First-principles data

Compound & Space group & Case & Method & Remark & Result & measured \\
\hline
wurtzite aluminum nitride & - & uniaxial strain ∥ [0001]: -1.6% & LDA & - & hole mass (harmonic mean over directions) 0.695 m_e; energy relative to the unstrained cell 2.718 meV/atom; uniaxial stress, positive in tension -4.926 GPa & - \\
rock-salt silver chloride & - & ε = +1.5% along [110], all other strain components zero & PBEsol & doubtful & hole mass (harmonic mean over directions) 0.656 m_e & - \\
GaTe (gallium telluride) & - & atomically thin sheet & PBE+D3(BJ) & - & hole mass (harmonic mean over directions) 2.079 m_e; mean in-plane Young's modulus of the sheet 57.48 N/m & - \\
Ca$_{3}$WO$_{6}$ (tricalcium tungstate) & No. 148 & - & rSCAN & doubtful & hole mass (harmonic mean over directions) 4.033 m_e & - \\
NaInTe$_{2}$ & No. 140 & P = 0.5 GPa & PBEsol+D3(BJ) & - & hole mass (harmonic mean over directions) 0.470 m_e & - \\
Sr$_{2}$GeVO$_{6}$ & No. 164 & - & r2SCAN+rVV10 & - & hole mass (harmonic mean over directions) 2.179 m_e; largest spin moment on one atom 0.786 μB & - \\
Na2HgO2 & I4/mmm & +2.4% biaxial strain in the (001) plane & LDA & doubtful & hole mass (harmonic mean over directions) 1.732 m_e & - \\
Cu$_{2}$InGaO$_{4}$ & No. 164 & - & WC & doubtful & hole mass (harmonic mean over directions) 2.922 m_e & - \\
corundum-type indium oxide & - & - & mBJ & doubtful & hole mass (harmonic mean over directions) 2.093 m_e & - \\
HfSi$_{2}$N$_{4}$ & No. 160 & (11$\bar{2}$0) plane strained biaxially by -3% & PBEsol & - & hole mass (harmonic mean over directions) 1.010 m_e; mean in-plane stress, positive in tension -8.708 GPa & - \\
Mg$_{2}$HfTiO$_{6}$ & No. 25 & - & RPBE & doubtful & hole mass (harmonic mean over directions) 1.664 m_e & - \\
Sc2Ge2Se5 & P-3m1 & - & rev-vdW-DF2 & - & hole mass (harmonic mean over directions) 0.685 m_e & - \\
Mo2SSe2Te & P21/m & - & PBE+D3(BJ) & - & hole mass (harmonic mean over directions) 1.139 m_e & - \\
YSi$_{2}$VO$_{8}$ & No. 119 & in the InSi$_{2}$VO$_{8}$ lattice & RPBE & - & hole mass (harmonic mean over directions) 2.400 m_e & - \\
MgPdO$_{2}$ & No. 53 & - & PBE & - & hole mass (harmonic mean over directions) 1.940 m_e; shear modulus (Hill average) 35.01 GPa; Young's modulus (Hill average) 96.58 GPa; Poisson's ratio (Hill average) 0.379; longitudinal speed of sound in a polycrystal 5.748 km/s & - \\
GaScO$_{3}$ & No. 160 & - & PBEsol & - & hole mass (harmonic mean over directions) 0.647 m_e & - \\
lonsdaleite (carbon) & - & - & GFN1-xTB (tight binding) & - & hole mass (harmonic mean over directions) 0.549 m_e & C (diamond, Fd-3m): hole mass 0.75 m_e (298 K) \\
Sc$_{3}$GaAl$_{2}$N$_{6}$ & No. 8 & +3.38% shear, axes [100] and [001] & PBEsol & - & hole mass (harmonic mean over directions) 1.576 m_e; energy relative to the unstrained cell 4.472 meV/atom; shear stress 3.480 GPa & - \\
BaSnS$_{2}$ & No. 14 & - & r2SCAN & - & hole mass (harmonic mean over directions) 0.510 m_e & - \\
InY$_{2}$AlN$_{4}$ & No. 156 & (0001) plane strained biaxially by +0.5% & LDA & - & hole mass (harmonic mean over directions) 1.843 m_e & - \\
Be2C & Fm-3m & -0.75% uniaxial strain along [111] & PBE & - & hole mass (harmonic mean over directions) 0.299 m_e & - \\
ZnHfO$_{3}$ & No. 8 & - & PBEsol & - & hole mass (harmonic mean over directions) 2.555 m_e & - \\
Al$_{3}$PAs$_{2}$ & No. 156 & +3% shear, axes [11$\bar{2}$0] and [0001] & GLLB-SC & - & hole mass (harmonic mean over directions) 0.315 m_e & - \\
ordered Sn$_{0.75}$Ge$_{0.25}$O & No. 8 & - & LDA & - & hole mass (harmonic mean over directions) 0.950 m_e & - \\
ilmenite-type zinc metatitanate & - & - & GLLB-SC & doubtful & hole mass (harmonic mean over directions) 1.588 m_e & - \\
andalusite (Al$_{2}$SiO$_{5}$) & - & (001) plane strained biaxially by -2.25% & mBJ & - & hole mass (harmonic mean over directions) 3.863 m_e & - \\
AlGa3O6 & R3 & -2% biaxial strain in the (0001) plane & PBE & - & hole mass (harmonic mean over directions) 1.377 m_e; energy relative to the unstrained cell 11.63 meV/atom; mean in-plane stress, positive in tension -9.820 GPa & - \\
MgSn$_{3}$O$_{4}$ & No. 99 & - & LDA & - & hole mass (harmonic mean over directions) 0.914 m_e & - \\
LiYPCl & R3m & +2.25% biaxial strain in the (0001) plane, other dimensions held & AM05 & - & hole mass (harmonic mean over directions) 1.950 m_e & - \\
ordered Si$_{0.5}$Ge$_{2.5}$N$_{4}$ & No. 6 & - & optB86b-vdW & doubtful & hole mass (harmonic mean over directions) 7.001 m_e & - \\
La2ScAlO6 & R-3 & - & PBEsol & doubtful & hole mass (harmonic mean over directions) 0.996 m_e & - \\
TlPbI$_{2}$Br & No. 11 & - & LDA & - & hole mass (harmonic mean over directions) 0.329 m_e & - \\